{"formula": "RuCuAl", "sg": "Fmmm", "case": "neutral Cu vacancy, 24-atom cell, from the pure elements", "xc": "PBEsol", "energy of formation [eV]": 0.69}
{"formula": "CsFeSe2", "sg": "Immm", "case": "neutral Se vacancy (2-fold site), 32-atom cell, from the pure elements", "xc": "PBE", "energy of formation [eV]": 1.77}